{"formula": "cubic V3IrN", "sg": "Pm-3m", "xc": "BEEF-vdW", "ΔE_f [eV per atom]": -0.7}
{"formula": "orthorhombic CeRu2CP", "sg": "Cmcm", "case": "+0.75% biaxial strain in the (001) plane", "xc": "r2SCAN", "volume per atom [Å³ per atom]": 15}